- a-Si3N4 with 4.3 NH2/nm² and 4.3 NH/nm², reaction [C6H5O]* + Hf(NMe2)4 → NMe2* + [C6H5O]Hf(NMe2)3 (Hf(NMe2)4 = tetrakis(dimethylamido)hafnium) at a full inhibitor layer of phenol (bound by phenol → C6H5O* + H*; 1.7 per nm²), less one molecule per cell,, 1.16 nm² slab cell, gas phase at 10 Pa: transition-state theory on optB88-vdW//r²SCAN+rVV10 (remark: not checked against measurements; from a constrained structure, not a true saddle; its edge-sharing tetrahedra may be unusually reactive; one patch of a glass that a learned potential made; the slab has a lower form; with estimated vibrations) log10 of the net rate per site in s⁻¹, ignoring competing reactions (150 °C) -5.9, log10 of the net rate per site in s⁻¹, ignoring competing reactions (250 °C) -5.9, log10 of the net rate per site in s⁻¹, ignoring competing reactions (350 °C) -5.9
- bare Mo(110), reaction MoO2Br2 → MoOBr2* + O* at a full inhibitor layer of butanethiol (bound by BuSH → C4H9S* + ½ H2; 5.9 per nm²), 1.54 nm² cell: r²SCAN+rVV10 (remark: not checked against measurements; from a constrained structure, not a true saddle; the inhibitors move aside, over an unknown barrier; the top may be a constrained point on the way into the layer) transition-state energy (relative to the separated reactants) 1.44 eV, shift of the transition-state energy by the inhibitor (inhibited less uninhibited surface, each at its best site) 7.01 eV